We ran DFT-HSE06 on the (100) surface of MnFeSn4 (I422) (6.5 Å film) and found that its density of states within about 0.2 eV of the Fermi level is 0.493 states/eV per atom, its spin polarisation near the Fermi level is 3.18 % and its largest spin moment on one atom is 3.975 μB.
When a free-standing 2D crystal of SnBiSe (#156) (N = 2 layers) is calculated with r2SCAN+rVV10, the mean distance to the nearest neighbour is 2.864 Å, the height between the outermost atoms is 21.49 Å and the mean spacing of the layers is 11.87 Å.
When a free-standing 2D crystal of CuB₂C₈N₈ (copper(II) tetracyanoborate) is calculated with DFT-r2SCAN, the electron affinity is 7.42 eV.
When Si substituting for Sn in NpIrSn (P-62m) (1 in 9) is calculated with SevenNet-0 (machine-learned potential), the substitution energy is -0.62 eV.
When ordered LaGa₀.₈Al₀.₂(101) surface (#123) (10.9 Å thick) is calculated with HISS, the work function is 3.22 eV.
When neutral In on the Ga site (InGa) (site 1 of 2) in ordered In₀.₆Ga₀.₄P₀.₈As₀.₂ (#8) (30-atom supercell, referenced to the pure elements) is calculated with DFT-PBEsol, the defect formation energy is 0.33 eV.
We ran SG4 on Y₃Pt₂Ni(101) surface (#123) (13.0 Å thick) and found that its density of states within about 0.2 eV of the Fermi level is 0.703 states/eV per atom.
When the (100) surface of Sn2Te5 (C2/m) (17.5 Å film) is calculated with HISS (remark: doubtful: it includes the strain energy of another functional's geometry), the surface energy is 0.06 J/m².